compound	symmetry	case	functional	remark	result
alpha-quartz SiO₂	P3₂21	Cu_Si center, charge +1, spin 2, about C2 symmetry, nucleus: Si with 4 O at 1.59 to 1.69 Å, 3.36 Å from the atom with the most spin, mean of 2 alike	DD-PBE0 on HSE06 geometries	a lower, rearranged state exists; the isotropic part lacks core polarization	isotropic part of the ²⁹Si hyperfine tensor 8.64 MHz; axial component b of the ²⁹Si hyperfine tensor (A∥ = a + 2b) -0.33 MHz
the aqueous oxidation of the Si-Si bond of Si(OH)3-SiH3 (a cluster model of silicon) by H2O2	-	1 further explicit water, etchant at 1 mol/L, multistep oxidation	DLPNO-CCSD(T)/CBS//B3LYP-D4 plus ωB97M-V/SMD solvation	this method missed its lab check; the change with temperature is unreliable	log10 of the per-bond transition state theory rate in s⁻¹ at 80 °C in 1 M etchant -5.9
silicon (100) surface, initially bare with p(2×2) buckled dimers, after adsorption of 0.8 × 10¹⁴ HF molecules/cm²	-	removal of one surface atom as SiF(g), surface area of 1.18 nm² per cell	r2SCAN+rVV10	not checked against measurements; an upper bound	ΔE_removal at the most favorable site found, with any ligands drawn from the surface 5.99 eV
Al at the coincidence interface of Mo(001) with TiN(001)	-	one solute atom per 0.79 nm², matched at 8:9 surface cells, rotated by 45°, TiN strained by -0.7% and -0.7%	DFT-PBEsol	not checked against measurements; an idealized interface, with no sites tried inside the TiN	solute segregation energy to the lowest-energy site from a substitutional site in bulk Mo (negative if bound) -1.00 eV
amorphous InGaZnO4	-	Zn atom (neighbours O at 1.88, 1.89, 1.97 and 2.13 Å; nearest metal Ga at 2.92 Å; 4.53 Å from the defect) at an O vacancy (charge +1; the missing O was bonded to 1 Ga and 2 Zn; nearest metals Zn at 1.8 Å, Ga at 1.8 Å, Zn at 2.3 Å, Zn at 2.6 Å and Zn at 3.2 Å)	DFT-r2SCAN	not checked against measurements; a learned potential made the glass; it may ionize in a larger cell; the isotropic part lacks core polarization; this form is never the stable one in HSE06	isotropic ⁶⁷Zn hyperfine coupling constant 16.5 MHz; zinc-67 principal hyperfine parameter A of smallest magnitude 15.7 MHz; ⁶⁷Zn hyperfine principal value (intermediate in magnitude) 16.0 MHz; principal value of A(⁶⁷Zn) with the largest magnitude 17.8 MHz
reaction Ru(chd)(CO)3* → Ru(chd)(CO)2* + CO* on Ru(0001) precovered with 7.5 NH per nm²	-	1.59 nm² cell, chd: 1,3-cyclohexadiene	harmonic transition-state theory on optB88-vdW//rev-vdW-DF2	the same calculation in rev-vdW-DF2 missed its lab check on clean surfaces' barriers; may be too fast, as any rise to the separated fragments isn't counted	log10(kf/s⁻¹) at 200 °C 12.7; log10(kf/s⁻¹) at 300 °C 12.7; log10(kf/s⁻¹) at 400 °C 12.7; log10 of the reactive sticking probability at 300 °C, assuming no blocking by the layer 0.0
reaction MoCl₅(g) + SiH₂Cl₂(g) → Mo(SiHCl₂)Cl₄(g) + HCl(g)	-	-	transition-state theory with Eckart tunneling on PW6B95-D3(BJ)//ωB97X-D3(BJ) (ωB97X-V for some structures)	not checked against measurements	log10 k_HPL at 100 °C (k in cm³/molecule/s) -27.0; log10 k_HPL at 200 °C (k in cm³/molecule/s) -24.5; log10 k_HPL at 300 °C (k in cm³/molecule/s) -22.8; log10 k_HPL at 400 °C (k in cm³/molecule/s) -21.6
bare W(110) surface	-	tetraisopropoxohafnium adsorbed on a full inhibitor layer of (dimethylamino)trimethylsilane (bound by SiMe3(NMe2) → SiC5H14N* + ½ H2; 2.0 per nm²), less one molecule per cell,, A = 1.48 nm² per cell	r2SCAN+rVV10	-	shortest hydrogen–tungsten distance, from the molecule to the surface 2.98 Å; precursor Hf height above the top non-hydrogen atom of the undisturbed layer 1.7 Å; adsorbate net charge from Bader analysis -0.14 e
reaction CCC* → C2* + C* on Si-terminated ZrSi2(021) (axes c < a < b)	-	-	harmonic transition-state theory on rev-vdW-DF2	this method missed its lab check on barriers; the surface itself rearranges	log10(kf/s⁻¹) at 200 °C -1.0; log10(kf/s⁻¹) at 300 °C 1.5; log10(kf/s⁻¹) at 400 °C 3.3; common logarithm of the rate constant of the back reaction in s⁻¹ per site, at 300 °C and unit coverages 0.6
PtAl₂	Fm3̄m	interstitial chlorine (Clᵢ) diffusion, highest saddle point for 3D diffusion, Cl coordinated by 2 Al and 2 Pt, host Al displaced from lattice sites	DFT-r2SCAN	-	energy ħω of the lower of the two Cl modes transverse to the diffusion path (frozen lattice) 20 meV; higher vibrational energy ħω of Cl perpendicular to the migration path (host atoms fixed) 38 meV
bare (1̄11) surface of monoclinic HfO₂	-	reaction HfCp(NMe2)3 → Hf(C5H5)(NMe2)2* + NMe2* (dissociative adsorption), A = 1.31 nm² per surface cell	ωB97M-V//r2SCAN+rVV10	r2SCAN+rVV10 missed its lab check on barriers; a higher saddle may lie on the way; the saddle covers only a later part of the step; the saddle may be that of another motion	ΔE‡ measured from the infinitely separated reactants -2.26 eV; Ea,rev 1.02 eV
the gas-phase dissociative electron attachment e⁻ + ZnH(vinyl) → ZnH + C2H3⁻	-	-	ωB97M-V//ωB97X-D3(BJ)	not checked against measurements	thermodynamic threshold energy at 0 K 2.76 eV
HgTl	Pm3̄m	r2SCAN lattice parameters and atomic positions	LAK + Boltzmann transport with a constant mean free path	the same calculation in r2SCAN missed its lab check	effective carrier density derived from the magnitude of the averaged Hall coefficient at 295 K 2.13 ×10²² cm⁻³; Hall-effect mobility at 295 K per nm of carrier mean free path 3.22 cm²/Vs
wurtzite CdS	-	Moᵢ center	r2SCAN+rVV10 with HSE06 band edges	a lower state may be missing; a further charge may be stable	highest stable charge state 3 e; lowest thermodynamically stable charge state 0.00 e
amorphous organosilicate dielectric (SiCOH) containing one -CH3 group per silicon atom (simulated as Si₂₂C₂₂O₃₃H₆₆)	-	one HF molecule	transition-state theory on rev-vdW-DF2 on r2SCAN+rVV10 geometries	not checked against measurements; the glass is a bond-switching model; uncertain by an order of magnitude or more; a real film may be far more permeable; in some cells a lower path may be missing, or one of the path's saddles is unconfirmed, so the barrier may be too low, or the top is approximate, as no saddle converged	5-cell median of log₁₀ permeability at 200 °C in the dilute limit, with permeability in mol·m/(m²·s·Pa) -14.5; 5-cell median of log₁₀ permeability at 400 °C in the dilute limit, with permeability in mol·m/(m²·s·Pa) -14.4
Mo(CO)4 adsorbed on Mo(111)	-	-	rev-vdW-DF2	-	shortest Mo-Mo bond length at the adsorbate/surface interface 2.73 Å; d(C_ads–Mo_surf), shortest 2.04 Å; d(O_ads–Mo_surf), shortest 2.17 Å; longest Mo–C bond in the adsorbed species 2.28 Å; longest C–O bond in the adsorbed species 1.31 Å
gaseous NiOF⁺	-	quintet, cation of: fluorooxonickel	PBE0-D3(BJ)//ωB97X-D3(BJ)	the singlet is spin-contaminated, so the true gap may differ much; a ground state's spin is unsure	singlet–quintet electronic energy gap, E(singlet) − E(quintet) 0.11 eV
interstitial C at the coincidence interface of tetragonal MoSi2(110) with TiN(001)	-	1 solute per 1.06 nm², 6:12 surface unit cell match, twist angle 1.7°, TiN strain 2.7% and -3.8%	DFT-r2SCAN	not checked against measurements; an idealized interface, with no sites tried inside the TiN	free-surface segregation energy (interstitial, bulk MoSi₂ reference, solute on the TiN fracture face, negative = binding) -2.23 eV
pristine Rh(111)	-	Si atom (in C2H6NSi; bonded to N, and to 3 Rh of the surface) of reacted SiH3(NMe2) (split into C2H6NSi (on Rh) and 3 × H (on Rh)), θ = 1.01 nm⁻²	r2SCAN ΔSCF on r2SCAN+rVV10 geometries	its lab check passed, but had no case like this; other products may be lower	Si 2p3/2 core-level binding energy relative to EF (calibrated against one experimental peak) 99.34 eV
gas-phase negative ion formation via e⁻ + Sc(SiH₃)Cl₂ → Sc(SiH₃)Cl + Cl⁻	-	-	CCSD(T)//ωB97X-D3(BJ)	not checked against measurements	thermodynamic threshold energy at 0 K 1.90 eV
α-As₂Te₃	-	P_As center, at the 4i position with 3 Te nearest neighbours, average bond length 2.67 Å, under the growth conditions giving the lowest formation energy, Δμ(P) = 0 eV, Δμ(As) = -0.02 eV vs. the elemental references	r2SCAN+rVV10 with HSE06 band edges	not checked against measurements	formation energy in the 0 charge state with the Fermi level at the valence band maximum 0.38 eV; formation energy in the -2 charge state with the Fermi level at the valence band maximum 1.95 eV; formation energy (EF = Eg/2) 0.38 eV
reaction Ta(CH₃)₃Cl₂* + Al(CH₃)₂* → Ta(CH₃)₃Cl* + Al(CH₃)₂Cl* on the Al-terminated Al₃Ta(110) surface	-	-	harmonic transition-state theory on r2SCAN+rVV10//rev-vdW-DF2	the same calculation in rev-vdW-DF2 missed its lab check on barriers; only an estimate, as no saddle converged	common logarithm of the rate constant of the back reaction in s⁻¹ per site, at 300 °C and unit coverages -7.4
vacant O site near the amorphous HfO₂/monolayer WSe₂ interface	-	2.0 Å into the amorphous HfO2 from interface 1, total charge 0, reaction: the O vacancy + H2 → 2 H on its cations	r2SCAN+rVV10	one path at one site in one model; the H2 is bound to the site; a doubtful saddle; no saddle lies above both ends; not checked against measurements	TS energy referenced to the separated reactants, neutral site and gas-phase H₂ -0.16 eV
one Na atom on free-standing graphene with a single C vacancy, at 6% biaxial tension	-	-	HSE06+rVV10 on r2SCAN+rVV10 geometries	not checked against measurements; the saddle is unconfirmed; assumes that the spin changes freely	Eb for penetration through the sheet, from the landing site 3.03 eV